Simulation summary

r²SCAN+rVV10 predicts that a fcc Au(111)/rhombohedral NdAlO3(0001) stack, lattice match 4 has a minimum interfacial distance of 2.31 Å and an interfacial dipole energy of 1.15 eV.
r²SCAN+rVV10 with HSE06 band edges gives a film of SiO2(100) [P41212] on tetragonal SnO2(110), lattice match 2 a band offset VBM(film) − VBM(substrate) of -0.243 eV and a band offset CBM(film) − CBM(substrate) of 4.46 eV.
band alignment in G0W0 (on r²SCAN's bands) predicts that the WTe3O12(10-14) surface (R-3) has a G0W0 ionization potential of 9.64 eV and a G0W0 electron affinity of 5.93 eV.
r²SCAN+rVV10 predicts that a rhombohedral HgIn(10-14)/wurtz-stannite Cu2CdSiS4(010) stack (remark: this method failed a lab check: work of separation) has a work per unit area to separate the interface into two free surfaces of 0.495 J m-2.
r²SCAN+rVV10 gives a zinc-blende ZnTe(110)/trigonal BaMg2Sb2(0001) stack a work per unit area to separate the interface into two free surfaces of 0.485 J m-2, a minimum interfacial distance of 2.70 Å and an interfacial dipole energy of 0.874 eV.
r²SCAN+rVV10 with HSE06 band edges predicts that orthorhombic RuSb2(010) contacted by hexagonal Ti(10-10) (remark: this method failed a lab check: a barrier's change between two metals on one substrate) has an n-type Schottky barrier height of -0.0916 eV and a p-type Schottky barrier height of 0.613 eV.
r²SCAN+rVV10 with HSE06 band edges predicts that P21/c HfO2(10-1) on P-1 HfZrO4(101) [baddeleyite (-101)] has a band offset VBM(film) − VBM(substrate) of -0.000349 eV and a band offset CBM(film) − CBM(substrate) of 0.297 eV.
r²SCAN+rVV10 predicts that an orthorhombic FeAl3Si2(001)/zinc-blende ZnTe(100) stack has a minimum interfacial distance of 2.44 Å and an interfacial dipole energy of 0.891 eV.
r²SCAN+rVV10 with HSE06 band edges predicts that a vertical ZrS2/PtTeSe heterostructure of monolayers has a band offset CBM(top layer) − CBM(bottom layer) of -0.417 eV.
r²SCAN+rVV10 gives Fm-3m La(111) on Pmn21 Ag3AsS4(010) (remark: this method failed a lab check: work of separation) a work per unit area to separate the interface into two free surfaces of 3.90 J m-2.
r²SCAN+rVV10 gives a hexagonal NbSe2(0001)/hexagonal TiSe(10-10) stack a work per unit area to separate the interface into two free surfaces of 0.395 J m-2, a minimum interfacial distance of 2.87 Å and a contact potential across the interface of 1.77 eV.
r²SCAN+rVV10 gives R-3 CaSnO3(0001) on P42/mnm SnO2(101) a work per unit area to separate the interface into two free surfaces of 0.829 J m-2, a minimum interfacial distance of 2.31 Å and an interfacial dipole energy of -1.90 eV.
HSE06 with spin–orbit coupling predicts that the junction between GaN and InGaN (37.5% In), (10−10) orientation, at the in-plane lattice constant of In0.25Ga0.75N (remark: this method failed a lab check: barrier for holes) has a band offset VBM(first layer) − VBM(second layer) of -0.122 eV.
DFT (r2SCAN) predicts that WC-type hafnium nitride has a bulk modulus K of 252 GPa. In experiments on HfN (rock salt, Fm-3m), the bulk modulus is 306 GPa (from single-crystal elastic constants).
r²SCAN+rVV10 with HSE06 band edges predicts that a film of rhombohedral ZrCl2(0001) on tetragonal PtS(100) has a band offset VBM(film) − VBM(substrate) of -0.444 eV and a band offset CBM(film) − CBM(substrate) of -0.643 eV.
r²SCAN+rVV10 gives Ia-3 Gd2O3(110) on I-42d CuBS2(101) a work per unit area to separate the interface into two free surfaces of 1.55 J m-2, a minimum interfacial distance of 1.33 Å and an interfacial dipole energy of -2.26 eV.